DFT results

Crystal & Case & Method & Remark & Result \\
\hline
tetragonal BAsO₄(100)/tetragonal InGaP₂(112) [zincblende (110)] stack & - & r²SCAN+rVV10 with HSE06 band edges & - & VBO (BAsO₄ − InGaP₂) -5.02 eV; CBO (BAsO₄ − InGaP₂) -0.05 eV \\
hexagonal ZrTe(112̄0)/triclinic Bi₄O₇(010) Schottky contact & - & r²SCAN+rVV10 with HSE06 band edges & this method failed a lab check: a barrier's change between two metals on one substrate & Schottky barrier height for electrons 0.18 eV; Schottky barrier height for holes 1.91 eV \\
ScGa₂/GaN(0001) contact & - & r²SCAN with HSE06 band edges & this method failed its lab check & Schottky barrier height for electrons -0.03 eV; Schottky barrier height for holes 3.19 eV \\
MgS/In0.375Al0.5625Ga0.0625P on GaAs(110) & - & HSE06 + spin-orbit coupling & - & VBO (MgS − In₀.₃₇₅Al₀.₅₆₂₅Ga₀.₀₆₂₅P) -2.009 eV; calculated E_g(MgS) 4.532 eV; calculated E_g(In₀.₃₇₅Al₀.₅₆₂₅Ga₀.₀₆₂₅P) 2.187 eV \\
ScPt on SiGe(110) & - & r²SCAN with HSE06 band edges & this method failed its lab check & Schottky barrier height for electrons 0.66 eV; Schottky barrier height for holes 0.38 eV \\
monoclinic Ga₂O₃(100)/tetragonal La₂Pd₂O₅(110) stack & - & r²SCAN+rVV10 with HSE06 band edges & - & VBO (Ga₂O₃ − La₂Pd₂O₅) -2.21 eV; CBO (Ga₂O₃ − La₂Pd₂O₅) -0.90 eV \\
tetragonal TaRu(101)/orthorhombic BaSi₂O₅(100) Schottky contact & - & r²SCAN+rVV10 with HSE06 band edges & this method failed a lab check: a barrier's change between two metals on one substrate & Schottky barrier height for electrons 0.87 eV; Schottky barrier height for holes 5.81 eV \\
PtSi/InP(110) contact & - & r²SCAN with HSE06 band edges & this method failed a lab check: a barrier's change between two contacts on one III–V crystal; this method failed a lab check: a barrier's change between two nitrides or other such compounds on Si or Ge & Schottky barrier height for electrons 0.35 eV; Schottky barrier height for holes 0.99 eV \\
hexagonal WN(0001) on orthorhombic Y₃Ge₄(001) & - & r²SCAN+rVV10 & - & work of separation 3.94 J m-2; closest atomic contact across the interface 2.49 Å; contact potential difference 1.18 eV \\
hexagonal Ti₅Si₃(101̄0)/cubic Bi₁₂GeO₂₀(110) Schottky contact & - & r²SCAN+rVV10 with HSE06 band edges & this method failed a lab check: a barrier's change between two metals on one substrate & Schottky barrier height for holes 2.18 eV \\
YSi/CdZnTe₂(001) contact & - & DFT-r2SCAN & - & interfacial energy σ -0.94 J m-2 \\
Fm-3m Pt(111) on P63mc CdS(0001)A & - & r²SCAN+rVV10 & this method failed a lab check: work of separation & work of separation 2.01 J m-2 \\
crystalline Ni3Nb on amorphous Al2O3 with 4.5 O/nm² between them & - & DFT-r2SCAN & a learned potential made the glass & vacuum work function of the separated metal slab 5.055 eV; unrelaxed W_ad 2.723 J m-2 \\
a-SiO₂/largely crystalline HfO₂ stack with a dipole layer of 75% Ta/25% Dy oxide & - & r²SCAN with HSE06's opening & a learned potential made the glass; 4f levels left out & calculated slab energy gap (E_c − E_v) 4.786 eV \\
cubic YNi₂(100) on cubic SrO(100) & - & r²SCAN+rVV10 & - & closest atomic contact across the interface 2.09 Å; interface dipole 3.07 eV \\
Sn substituting for Si at the TiSi(010)/Si(110) interface & 1.59×10¹⁴ per cm² & DFT-r2SCAN & the contact is strongly strained; an idealized interface; this method failed its lab check & total energy with the impurity replacing Si in the interior of Si minus that with it at the main interface site 0.73 eV; energy on the substitutional site in the fifth atomic layer of Si relative to the main interface site 0.70 eV; energy at the substitutional site in the third Si atomic layer relative to the main interface site 0.62 eV; energy difference ΔE for Si-site substitution in the first Si atomic layer, measured from the main interface site 0.00 eV; substitutional impurity energy on the silicon site in the bulk region of TiSi, referenced to the principal interface site 2.30 eV \\